Compound  System  Theory  Remark  Isotropic ¹⁷O hyperfine coupling [MHz]  Principal ¹⁷O hyperfine value (smallest in size) [MHz]  Principal ¹⁷O hyperfine value (middle in size) [MHz]  Principal ¹⁷O hyperfine value (largest in size) [MHz]
amorphous gallium zinc oxide with an atomic Ga:Zn ratio of 2:1  O atom (neighbours Ga at 1.88 Å (which has 4 O), Ga at 1.93 Å (3 O), Zn at 2.10 Å (5 O), Zn at 2.19 Å (4 O); 2.89 Å from the defect) at an O vacancy holding one H (charge 0; as H on metal; the missing O was bonded to 2 Ga and 1 Zn; nearest metals Ga at 1.7 Å, Ga at 2.1 Å, Zn at 2.2 Å, Ga at 3.1 Å and Ga at 3.3 Å)  LAK on r²SCAN geometries  not checked against measurements; a learned potential made the glass; it may ionize in a larger cell; this form is never the stable one in HSE06  -81.0  -70.0  -70.0  -103